First-principles data

With Boltzmann equation in r2SCAN+rVV10, with As's mass set to 45.8, we obtain for BeZnGe2As4 in I-42m, #121 (temperature: 750, mass of: As, mass: 45.8) (remark: without scattering by electrons) a r2SCAN Boltzmann-transport lattice thermal conductivity κ_lat at 750 K, averaged over x, y and z, with the mass of one element artificially changed of 10.48 W m-1 K-1, a lattice thermal conductivity along the most conductive direction at 750 K (BTE, r2SCAN, atomic mass of one element changed) of 11.29 W m-1 K-1, a lowest directional κL at 750 K (r2SCAN, phonon BTE, mass of one element altered) of 8.84 W m-1 K-1, a κ_lat anisotropy ratio (max/min) at 750 K from the r2SCAN phonon BTE with mass substitution on a single element of 1.28, a mean phonon thermal conductivity of the isotopically pure crystal at 750 K from the Boltzmann transport equation in r2SCAN, with the mass of one element altered of 10.78 W m-1 K-1 and a r2SCAN phonon thermal conductivity in the a direction at 750 K from Boltzmann transport theory with one element's mass artificially altered of 11.29 W m-1 K-1.